DFT results

[MVS] ordered Sn0.5Ge0.5Se2 [P2221], (2+2) SL: onset of strong absorption (10 per μm) = 2.921 eV, reflectance at 589 nm = 20.85 %, refractive index at 589 nm = 2.680, extinction coefficient at 589 nm = 0.000, refractive index at 193 nm = 1.957, extinction coefficient at 193 nm = 1.553
[PBEsol] CaPb2Se3 [Immm]: mean electron effective mass = 0.21 m_e
[PBEsol] Ta4FeCo [I422]: formation energy = -0.21 eV/atom
[LDA] ω-Ti: density of states within about 0.4 eV of the Fermi level = 1.234 states/eV per atom
[r2SCAN+rVV10] MnSeS [P-3m1], (4+4) SL: density of states within about 0.4 eV of the Fermi level = 0.244 states/eV per atom, spin polarisation near the Fermi level = 72.92 %, largest spin moment on one atom = 3.319 μB
[HSE06] HoOH [F-43m]: calculated band gap = 4.79 eV
[r²SCAN] Be4CoAl [F-43m]: volume = 8.7 Å³/atom
[AM05] ordered Mo0.5W0.5Al5 [P321], (2+2) SL: calculated band gap = 0.00 eV
[PBEsol] Mg2Sn2SbPAs2 [P1], 2 + 2 superlattice: formation energy = -0.21 eV/atom
[r2SCAN+D3(BJ)] TaWS4 [R3m], 1 + 1 superlattice: volume = 18.5 Å³/atom
[PBEsol] Pd3CuAgSb [Pmmm], (1+1) SL: volume = 15.4 Å³/atom
[WC+SOC] MgPtGa [P63/mmc]: calculated band gap = 0.00 eV
[TASK] ErPS4 [I41/amd]: largest spin moment on one atom = 2.738 μB
[HSE06] YLuNb2O8 [P-1], (2+2) SL: density = 6.625 g/cm³, mean distance to the nearest neighbour = 1.940 Å, lattice constant a = 6.487 Å, lattice constant b = 6.487 Å, lattice constant c = 7.575 Å, mean distance from Y to its 8 nearest neighbours = 2.352 Å
[EAM (force field)] Mo2CoPt [I4/mmm]: elastic constant C44 = 82.97 GPa, highest zone-centre vibration of the computed cell = 215.2 cm⁻¹, Poisson's ratio (Hill average) = 0.387
[r²SCAN] Ru2CoNi2Al3 [R3m]: net magnetic moment = 0.37 μB/atom
[r²SCAN] Zr4RhCu [Cmmm]: formation energy = -0.38 eV/atom
[PBEsol] AgHgGa2O4 [P-6m2]: formation energy = -1.28 eV/atom
[r²SCAN] TiNbAl2 [P4/mmm], (3+3) SL: density = 4.937 g/cm³, mean distance to the nearest neighbour = 2.817 Å, lattice constant a = 2.817 Å, lattice constant c = 24.77 Å, mean distance from Ti to its 12 nearest neighbours = 2.835 Å, mean distance from Nb to its 12 nearest neighbours = 2.868 Å
[PET-OMAD-S (machine-learned potential)] CaLaTeSe [P4/mmm], (1+1) SL: bulk modulus = 57 GPa
[PBEsol] YZn2Ga2 [P4/nmm]: calculated band gap = 0.00 eV
[PBEsol] ordered CaZn0.5Cd0.5P [Cm], (1+1) SL: bulk modulus = 60 GPa
[optB88-vdW] RbZnP [P63/mmc]: elastic constant C33 = 51.41 GPa, elastic constant C44 = 15.49 GPa, Poisson's ratio (Hill average) = 0.212, longitudinal speed of sound in a polycrystal = 4.181 km/s, transverse speed of sound in a polycrystal = 2.527 km/s, elastic Debye temperature = 278.3 K
[PBEsol+D3] Po2Bi2S, nanosheet: formation energy = -0.16 eV/atom